Within r²SCAN+D3(BJ), a neutral Te-on-Pd antisite (site 3 of 3) in Ti2Pd3Te8Se2 (P3m1) (45-atom cell) is found to have a N(E) within ~0.4 eV of E_F of 0.517 states/eV per atom. F₆MgPb (R-3) was studied in DFT-r2SCAN, where its theoretical band gap E_g equals 4.05 eV. IrMgSc₂ (P4/mmm) was studied in DFT-PBEsol, where its average volume per atom equals 19.9 Å^3/atom. Within DFT-r2SCAN, CdHgMg₂Te₄ (I-4) is found to have an average volume per atom of 34.5 Å^3/atom. Within DFT-HSE06, the Ag₂S₂SeTe (010) surface (Cmc2₁) (film 8.4 angstroms in thickness) is found to have an average nearest-neighbour interatomic distance of 2.438 Å, a distance between the top and bottom atomic planes of the slab of 6.574 Å and a minimum interatomic distance of 2.355 Å. the Cd₂Hg₂SSe₃ (11-20) surface (P3m1) (film 8.6 angstroms in thickness) was studied in DFT-HSE06, where its electron affinity χ equals 4.28 eV. Ge substituting for As in AsLiSSe (Cm) (1/8 substitution) was studied in DFT-r2SCAN (remark: doubtful: the cell's symmetry or starting geometry may have kept it from a lower structure), where its substitution energy E_sub equals 0.08 eV. Within SevenNet-l3i5 (machine-learned potential), In substituting for Ga (site 2 of 2) in Al₄BGa₃N₈ (Cm) (1/12 substitution) is found to have a substitution energy E_sub of 1.94 eV. S substituting for Te in Ag2Al2Se3Te (C2) (1 in 4) was studied in DFT-HSE06, where its theoretical widest gap in the density of states around E_F equals 2.252 eV and its theoretical highest occupied to lowest unoccupied eigenvalue gap equals 2.252 eV. Pb substituting for Ti in Ti2NAs (P63/mmc) (1 in 16) was studied in DFT-HSE06, where its substitution energy E_sub equals 7.41 eV. Within DFT-r2SCAN, the Ag₂GeS₄Si (010) surface (Pmn2₁) (film 12.8 angstroms in thickness) is found to have an E_vac − E_VBM of 5.62 eV. Within DFT-PBEsol, Sc3Cu4Si2 (P-62m) is found to have a minimum optical phonon frequency ω_min at the Γ point (imaginary modes negative) of 132.1 cm⁻¹.